DFT results

| Formula | Case | Functional | Length of the newly formed Si–N bond in the product [Å] |
|---|---|---|---|
| Si(100)-2×1 slab with the dangling bond of every dimer atom saturated by one H | reaction Si-H* + Ti(NMe2)4 → Si-NMe2* + TiH(NMe2)3 (ligand's swap with surface hydrogen), slab area 1.18 nm² per cell | r2SCAN+rVV10 | 1.73 |